Calculated properties

When the reaction Al(dmap)Cl2* → Al(dmap)Cl* + Cl* on Al/Cu-terminated η2-CuAl(001) (axes b < c < a) (dmap: 1-dimethylamino-2-propoxide) is calculated with rev-vdW-DF2 (remark: this method puts whole depositions too far uphill), the ΔE_rxn (species adsorbed separately) is -0.17 eV.
We ran rev-vdW-DF2//r2SCAN+rVV10 on the reaction C2H5* → H* + C2H4(g) (β-hydride elimination; the group's β H atom goes to a surface P atom that is bonded to its site) at two bonded surface atoms (Ga-C2H5 and bare P) on otherwise clean GaP(110) surface (1.25 nm² surface cell) (remark: not checked against measurements) and found that its reaction energy to the separated products is 1.05 eV, its ΔE(ads. products), pre-desorption reaction energy is 0.71 eV and its ΔE_des of the gaseous product is 0.34 eV.
When the etch step (*N)3SiF + FNO(g) → (*N)2SiF2 + *N(NO) (FNO breaking the Si-N back bond) on amorphous Si3N4 with 4.3 F and 4.3 NH per nm² (at the Si that starts bonded to F at 1.58, N at 1.73, N at 1.77 and N at 1.80 Å, whose 1.77 Å bond breaks, 1.16 nm² cell) is calculated with RPBE//r2SCAN+rVV10 (remark: not checked against measurements; its edge-sharing tetrahedra may be unusually reactive; one patch of a glass that a learned potential made; one site of one small amorphous model; the surface is metastable, as it has a lower form), the energy change on forming the product from the separated reactants is -0.14 eV.
We ran RPBE//rev-vdW-DF2 on the decomposition of adsorbed SiH2OC(CF3)(CHC(CF3)(O)) to adsorbed hfac and SiH2 on Ir(100) (hfac: hexafluoroacetylacetonate) (remark: not checked against measurements) and found that its ΔE_rxn (species adsorbed separately) is -0.39 eV.
When bond scission in Ta(CH3O)4(NH3)* to give Ta(CH3O)3(NH3)* and CH3O* on the N-terminated ε-TaN(10-11) slab is calculated with rev-vdW-DF2 (remark: this method puts whole depositions too far uphill), the ΔE_rxn (species adsorbed separately) is -0.51 eV.
We ran rev-vdW-DF2 on the reaction SiH2I2* → SiHI2* + H* on Ni-terminated δ-Ni2Si(100) (axes b < a < c) precovered with 13.4 Si per nm² (1.05 nm² cell) (remark: not checked against measurements; the surface itself rearranges) and found that its ΔE_rxn (species adsorbed separately) is -1.43 eV.
We ran HSE06-D3(BJ)//r2SCAN+rVV10 on the etch step (*Ge)2(*GeH)Ge(OH) + HBr(g) → (*Ge)2GeBr(OH) + *GeH2 (HBr breaking the Ge-Ge dimer bond) on germanium (100)-(2×1) surface whose dimers each carry one OH and one H, with OH always on the same side of the row (at the Ge initially bonded to O at 1.80 Å and to Ge at 2.44, 2.45 and 2.51 Å, breaking its 2.51 Å bond, 1.28 nm² cell) (remark: not checked against measurements) and found that its energy change on forming the product from the separated reactants is -0.86 eV.
When the reaction SiH(NMe2)3 → SiH(NMe2)2* + NMe2* (dissociative adsorption) on bare Si(100), with buckled dimers (p(2×2)) (1.18 nm² cell) is calculated with r2SCAN+rVV10 (remark: not checked against measurements; other bonds change too), the E(product) − E(separated reactants) is -2.90 eV.
When the reaction O-H* + BCl3 → O-BCl2* + HCl (first ligand exchange) on hydroxylated monoclinic HfO2(-111), with 2.3 terminal OH and 2.3 bridging OH per nm² (1.31 nm² cell) is calculated with r2SCAN+rVV10 (remark: not checked against measurements), the final-state energy with the by-product desorbed, referenced to the isolated reactants is -1.16 eV, the E(separated products) − E(separated reactants) at the best site found is -2.22 eV, the energy of the adsorbed products relative to the separated reactants, prior to desorption is -1.80 eV and the energy required to desorb the gaseous product is 0.63 eV.
We ran optB88-vdW//rev-vdW-DF2 on the CH2CH(CH)O + O → CHCH(CH)O + OH reaction with all species adsorbed on Rh(100) (remark: not checked against measurements) and found that its ΔE_rxn (species adsorbed separately) is 0.11 eV.
When the cleavage of CH2C* into CHC* and H* on the Al/Cu-terminated (101) surface of θ-phase CuAl2 is calculated with RPBE//rev-vdW-DF2 (remark: not checked against measurements; the surface itself rearranges), the ΔE_rxn (species adsorbed separately) is 0.59 eV.
When the ligand transfer F* + Al(CH3)2(OCH3) → OCH3* + AlF(CH3)2, which hands OCH3 to a top La atom (originally bonded to 9 F) on LaF3 (0001) (1.33 nm² surface cell) is calculated with RPBE//r2SCAN+rVV10 (remark: not checked against measurements; other bonds change too), the energy change of reaction, separated reactants to products after desorption is 0.14 eV, the ΔE_rxn (separated reactants → adsorbed products, before desorption) is -0.66 eV and the energy change on desorption of the gaseous product is 0.79 eV.
When Al(CH3)2* + ZrBr4* → Al(CH3)2Br* + ZrBr3* on the Al-terminated D023 ZrAl3(110) surface is calculated with optB88-vdW//rev-vdW-DF2 (remark: this method puts whole depositions too far uphill), the ΔE_rxn (species adsorbed separately) is 0.34 eV.
When the elementary step SiH(CH3)2* + * → Si(CH3)2* + H* on Pt(111) is calculated with optB88-vdW//rev-vdW-DF2 (remark: not checked against measurements), the ΔE_rxn (species adsorbed separately) is -0.96 eV.
We ran HSE06-D3(BJ)//r2SCAN+rVV10 on the ligand transfer F* + NbCl5 → Cl* + NbFCl4, which hands Cl to a top Ga atom (originally bonded to 5 F) on 5-coordinated surface site of GaF3 (01-12) (2.01 nm² surface cell) (remark: not checked against measurements; the ligand ends on another atom) and found that its energy change of reaction, separated reactants to products after desorption is -0.45 eV.
When the surface dissociation step CH3CH(CH3)NCHCH3* + * → CH3CH(CH3)NCCH3* + H* on Co/Si-terminated CoSi2(110) is calculated with RPBE//rev-vdW-DF2 (remark: not checked against measurements), the ΔE_rxn (species adsorbed separately) is 0.04 eV.